{"formula": "TiVInC", "sg": "P-3m1", "case": "Zn substituting for In, 1 in 8", "xc": "r2SCAN", "lattice constant a [Å]": 3.066, "lattice constant c [Å]": 13.73, "mean distance from the doped site to its 12 nearest neighbours [Å]": 2.995, "change in volume per atom [%]": -1.182}